bare cubic TaN(100), distorted, reaction aniline → NHPh* + H* (by N-H scission, on the surface's metal atoms), 1.54 nm² cell by r²SCAN+rVV10 (remark: a structure isn't fully relaxed; the ideal slab's distortion is peculiar to this cell) -> QTAIM charge of the reacting Ta atom at the transition state 2.00 e, QTAIM charge of the reacting N atom at the transition state -1.17 e, QTAIM charge of the reacting H atom at the transition state -0.03 e
Ta(110) (clean surface), reaction HfCl4 → HfCl3* + Cl* at a full inhibitor layer of aniline (bound by aniline → C6H6N* + ½ H2; 2.4 per nm²), less one molecule per cell,, 1.23 nm² surface unit cell by r²SCAN+rVV10 -> QTAIM charge of the reacting Ta atom at the transition state 0.22 e, QTAIM charge of the reacting Hf atom at the transition state 1.63 e, QTAIM charge of the reacting Cl atom at the transition state -0.71 e